Simulation summary

With DFT-PBE, we obtain for CdSnSTe (R3m) a formation energy from the elements of -0.33 eV per atom.
Calculations on YScGaN3 (P3m1) with DFT-PBEsol yield a formation energy from the elements of -1.30 eV per atom.
Calculations on BaCa2PbSe (P4/mmm) with DFT-r2SCAN (remark: doubtful: it includes the strain energy of another functional's geometry) yield a formation energy from the elements of -1.07 eV per atom.
Calculations on CdZn5STe5 (P3m1) with DFT-PBEsol yield a formation energy from the elements of -0.41 eV per atom.
With rSCAN, we obtain for AuCu5Sn6 (P-3m1) (remark: doubtful: it includes the strain energy of another functional's geometry) a formation energy from the elements of -0.01 eV per atom.
With optB86b-vdW, we obtain for Co2P (Fm-3m) a formation energy from the elements of -0.59 eV per atom. When Co2P (Pnma) is measured, the formation enthalpy is -188 kJ/mol (298 K).
With PET-OMat-S (machine-learned potential), we obtain for Fe9Pt2Pd (P4/mmm) a formation energy from the elements of -0.03 eV per atom.
With DFT-PBE, we obtain for GeHfO3 (Pm-3m) a formation energy from the elements of -2.10 eV per atom.
Calculations on ScLaBiAlO6 (R3) with DFT-PBE yield a formation energy from the elements of -2.59 eV per atom.
With DFT-PBE, we obtain for La2Pd3IrSn4 (P4mm) a formation energy from the elements of -0.77 eV per atom.
Calculations on Mg2InVO6 (Cc) with DFT-r2SCAN yield a formation energy from the elements of -2.48 eV per atom.
With DFT (LDA), we obtain for AuGaTe2 (I4/mcm) (remark: doubtful: it includes the strain energy of another functional's geometry) a formation energy from the elements of 0.17 eV per atom.